Simulation summary

| Crystal | Space group | Theory | Calculated E_g [eV] |
|---|---|---|---|
| BiTe (bismuth monotelluride) | R3m | r²SCAN+rVV10 | 0.00 |